{"compound": "vapor-phase conversion of NbCl₅ and AlH(CH₃)₂ into NbHCl₄ and Al(CH₃)₂Cl by exchange of ligands", "method": "transition-state theory with Eckart tunneling on PBE0-D3(BJ)//ωB97X-D3(BJ)", "remark": "not checked against measurements; in ωB97M-V at 300 °C it's limited by collisions, so only an upper bound; overstated, as the saddle lies below the reactants", "log10 of the rate constant in cm³ molecule⁻¹ s⁻¹ (100 °C, high-pressure limit)": -9.5, "log10 of the rate constant in cm³ molecule⁻¹ s⁻¹ (200 °C, high-pressure limit)": -9.4, "log10 of the rate constant in cm³ molecule⁻¹ s⁻¹ (300 °C, high-pressure limit)": -9.4, "log10 of the rate constant in cm³ molecule⁻¹ s⁻¹ (400 °C, high-pressure limit)": -9.4}
{"compound": "RuSi", "space_group": "Pm-3m", "system": "free-standing 1.09 nm thick (111) film, 13 atomic layers, both faces Si-terminated, 300 K, current along [1-21]", "method": "PBEsol on rescaled r²SCAN geometries", "remark": "not checked against measurements", "ballistic conductance per width (Fermi level shifted by -0.2 eV) [G₀/nm]": 8.57, "ballistic conductance per width (Fermi level shifted by -0.1 eV) [G₀/nm]": 7.84, "ballistic conductance per width (Fermi level shifted by +0.1 eV) [G₀/nm]": 6.53, "ballistic conductance per width (Fermi level shifted by +0.2 eV) [G₀/nm]": 6.17}
{"compound": "pristine Ru(0001)", "system": "(cyclopentadienyl)tris(dimethylamido)hafnium adsorbed on a full inhibitor layer of thiophene (bound by thiophene → C4H4S*; 2.5 per nm²), less one molecule per cell,, 1.57 nm² cell", "method": "transition-state theory on rev-vdW-DF2//r²SCAN+rVV10", "remark": "not checked against measurements; with estimated vibrations", "log10 of the rate constant of molecular desorption in s⁻¹ (150 °C)": 11.0}
{"compound": "O interstitial in 4:1:1 (In:Ga:Zn) amorphous In-Ga-Zn oxide", "system": "at a site where it rests at charge 0 as a peroxide ion, with O bonded to In at 2.32 Å, In at 2.35 Å, Zn at 2.49 Å, and O bonded to In at 2.24 Å, In at 2.27 Å, In at 2.62 Å", "method": "HISS", "remark": "a learned potential made the glass; not checked against measurements, and a related check on crystals missed; one site in one model; includes a lasting rearrangement of the glass", "transition level below conduction band (0/-2) [eV]": 1.11, "transition level above valence band (0/-2) [eV]": 2.10}
{"compound": "first activated complex in the rupture of the Si-Ge bond of the SiGe model cluster SiHF₂-GeH₃ by H2O in aqueous medium", "system": "3 further explicit waters, in pure water, associative path; at this point: Si-O forms and 2 H transfers", "method": "B3LYP-D4/C-PCM", "Si-Ge distance (bond to the leaving group) [Å]": 2.405, "magnitude of the imaginary frequency [cm-1]": 514, "Si-O distance (forming bond) [Å]": 1.819, "angle between the forming bond and the bond to the leaving group [degrees]": 90}
{"compound": "bare rutile SnO2(110)", "system": "ordered monolayer of the phosphonic acid C18H39O3P (R-PO(OH)2 → RPO3H* + H*, R = octadecyl, H* on a surface anion), 2.33 molecules per nm², 1 per cell", "method": "rev-vdW-DF2", "remark": "this kind of calculation missed its lab check; sensitive to the slab's thickness; such tilts were far too large; protons moved, so the layer isn't quite the equation's product", "tilt of the tails from the surface normal [degrees]": 66}
{"compound": "AlN", "system": "Taᵢ center", "method": "DD-RSH-CAM", "remark": "a lower state may be missing; this method missed its lab check on levels", "zero phonon line (hole capture at charge +2) [eV]": 3.50, "relaxation energy (hole capture at charge +2) [eV]": 0.69, "mean phonon energy (hole capture at charge +2) [meV]": 84, "lower bound on the Huang Rhys factor (hole capture at charge +2)": 8.2, "classical barrier to nonradiative capture (hole capture at charge +2) [eV]": 2.85, "emission peak if radiative (hole capture at charge +2) [eV]": 2.80}
{"compound": "Ge(110), with one H on each top Ge atom", "system": "etch step (*Ge)(*GeH)2GeH + H2O(g) + H2O(g) → (*Ge)(*GeH)GeH(OH) + *GeH2 + H2O(g) (H2O breaking the Ge-Ge chain bond, with a second H2O as the proton's relay), 1.36 nm² cell", "method": "HSE06-D3(BJ)//r²SCAN+rVV10", "remark": "r2SCAN+rVV10 missed its lab check on barriers", "activation barrier (from the adsorbed state) [eV]": 2.11, "transition-state energy (relative to the separated reactants) [eV]": 1.62, "reverse barrier (from the adsorbed products) [eV]": 0.87}
{"compound": "α-cristobalite SiO₂(101) surface with 4.9 single silanol groups per nm²", "system": "band of the antisymmetric deformation of CH3 bonded to In (4 modes per cell) at the reacting site after the step O-H* + InMe3 → O-InMe2* + CH4, 1.6 nm² cell", "method": "rev-vdW-DF2", "remark": "such values missed their lab check in r2SCAN+rVV10; the product may have lower forms", "harmonic wavenumber (intensity-weighted mean) [cm-1]": 1401}
{"compound": "neutral Mo atom interacting with a neutral Xe atom in vacuum", "system": "lowest electronic state found", "method": "scalar-relativistic r²SCAN", "energy of the next electron configuration found above the lowest (0.6 Å apart) [eV]": 0.24, "energy of the next electron configuration found above the lowest (0.7 Å apart) [eV]": 0.02, "energy of the next electron configuration found above the lowest (0.9 Å apart) [eV]": 0.49, "energy of the next electron configuration found above the lowest (1 Å apart) [eV]": 0.34, "energy of the next electron configuration found above the lowest (1.1 Å apart) [eV]": 0.01, "energy of the next electron configuration found above the lowest (1.2 Å apart) [eV]": 0.86}
{"compound": "ZrO₂ in the polar orthorhombic Pca2_1 structure with Y replacing 12.5% and Ge replacing 6.25% of the cations, charge-balanced by vacancies on 3.12% of the O sites", "system": "stress-free, one quasi-random Zr26Y4Ge2O62 cell, single domain, axis 1 the long one and 3 along the polarization as counted from fluorite", "method": "r²SCAN+rVV10", "remark": "not checked against measurements; the polar phase is strongly distorted", "piezoelectric constant d31 [pm/V]": 8.2, "piezoelectric constant d32 [pm/V]": -3.7, "piezoelectric constant d15 [pm/V]": 3.0, "piezoelectric constant d24 [pm/V]": 16.6}
{"compound": "L12 HfRh₃", "system": "r2SCAN structure", "method": "HSE06 + Boltzmann transport with a constant relaxation time", "remark": "the same calculation in r2SCAN missed its lab check on Hall coefficients for a constant mean free path", "ordinary weak-field Hall coefficient at 295 K (negative if electron-like) [×10⁻¹⁰ m³/C]": 2.14}